formula & symmetry & case & functional & remark & result \\
\hline
MnP-type PdGe & Pnma & - & PBEsol & - & density of states within about 0.4 eV of the Fermi level 0.300 states/eV per atom \\
β-MoB2 & R-3m & - & PBEsol & - & density of states within about 0.4 eV of the Fermi level 0.293 states/eV per atom \\
A15 V3Ir & - & Ni_{Ir}, 12.5% Ni doping & PBEsol & - & density of states within about 0.4 eV of the Fermi level 0.881 states/eV per atom \\
Ga3AlN3As & P3m1 & C substituting for N (site 1 of 6), 5.56% C & PBE & - & density of states within about 0.4 eV of the Fermi level 0.092 states/eV per atom \\
cubic Co2CuS4 & Fd-3m & - & PBEsol & - & density of states within about 0.4 eV of the Fermi level 0.485 states/eV per atom; energy of mixing from Co3S4 and Cu3S4 in the Fd-3m structure -120.0 meV/atom \\
trigonal MoP & P3m1 & at a (0001) biaxial strain of +1.2% & PBEsol & - & density of states within about 0.4 eV of the Fermi level 0.406 states/eV per atom \\
SmY & P-6m2 & - & PBEsol & doubtful & density of states within about 0.4 eV of the Fermi level 3.776 states/eV per atom \\
WMoCuAl5 & P4/mmm & neutral Cu vacancy, 32-atom cell & optB88-vdW & - & density of states within about 0.4 eV of the Fermi level 0.183 states/eV per atom \\
monoclinic Hf5N5O2 & C2/m & vanadium substituting for hafnium (next to 4 N and 2 O), 1 of 15 replaced & PBE & - & density of states within about 0.4 eV of the Fermi level 0.144 states/eV per atom; spin polarisation near the Fermi level 35.99 %; net spin moment of the cell 1.772 μB \\
orthorhombic VWCo2Si2 & Pmc21 & - & LDA & - & density of states within about 0.4 eV of the Fermi level 0.693 states/eV per atom \\
monoclinic W3Mo & P2/m & neutral Va_{Mo}, calculated in a cell of 32 atoms & PBE & - & density of states within about 0.4 eV of the Fermi level 0.527 states/eV per atom \\
TiNb3Al2C2 & P3m1 & B substituting for C (next to 6 Nb), 1 in 8 & LDA & - & density of states within about 0.4 eV of the Fermi level 0.352 states/eV per atom \\
rhombohedral VNbC2 & R-3m & - & r2SCAN & - & density of states within about 0.4 eV of the Fermi level 0.436 states/eV per atom \\
monoclinic Ni8Ge5Si3 & Pm & Bi_{Ge} (site 5 of 5), 1 of 10 replaced & LDA & - & density of states within about 0.4 eV of the Fermi level 0.356 states/eV per atom \\
hexagonal Ni7Si4 & P-6m2 & Al_{Si} (3-fold site), 8.33% Al doping & revPBE & doubtful: the average over energy may be far from the value at the Fermi level itself, and can even change the other way & density of states within about 0.4 eV of the Fermi level 0.516 states/eV per atom \\
trigonal Hf3Rh3Si2Ge & P3 & - & LDA & - & density of states within about 0.4 eV of the Fermi level 0.574 states/eV per atom \\
cubic CaPd3O4 & Pm-3n & neutral Va_{Ca}, calculated in a cell of 32 atoms & r2SCAN & - & density of states within about 0.4 eV of the Fermi level 0.259 states/eV per atom \\
TiTa2Al9 & C2/m & - & PBEsol & - & density of states within about 0.4 eV of the Fermi level 0.267 states/eV per atom \\
GeSi2C2Sn & P3m1 & neutral Si vacancy (4-fold site), 24-atom cell & LDA & - & density of states within about 0.4 eV of the Fermi level 0.204 states/eV per atom \\
tetragonal CoNiAl2 & P4/mmm & - & PBE & - & density of states within about 0.4 eV of the Fermi level 0.485 states/eV per atom; spin polarisation near the Fermi level 12.43 %; largest spin moment on one atom 0.536 μB \\
cubic Ti4C3N & Pm-3m & S_{N}, 1 of 4 replaced & PBEsol & - & density of states within about 0.4 eV of the Fermi level 0.270 states/eV per atom \\
hexagonal ZrCl3 & P63/mcm & neutral Va_{Cl}, calculated in a cell of 24 atoms & rev-vdW-DF2 & doubtful & density of states within about 0.4 eV of the Fermi level 0.735 states/eV per atom \\
diamond-cubic Ge & Fd-3m & Sn substituting for Ge, 1 in 32 & LDA & - & density of states within about 0.4 eV of the Fermi level 0.029 states/eV per atom \\
orthorhombic ZrTiAl2Sb2 & F222 & - & r2SCAN & - & density of states within about 0.4 eV of the Fermi level 0.412 states/eV per atom \\